DFT results

At the r2SCAN meta-GGA level, Cd2Zn3S3Se2 (space group #8) shows an a of 6.935 Å, a lattice constant b of 4.004 Å and a unit-cell edge length c of 16.77 Å.
According to DFT-LDA, a (100)-oriented film of MgLa2Ga2 (thickness: approx. 8 Å, indexing: ordered cell) has a DOS near E_F (about ±0.2 eV) of 1.156 states/eV per atom.